InSe (space group Pnnm), point defect H_i / the study of a defect (r²SCAN+rVV10, against HSE06's band edges) / energy of formation of the defect with the Fermi energy at the gap centre, in the growth limit that favours it 1.46 eV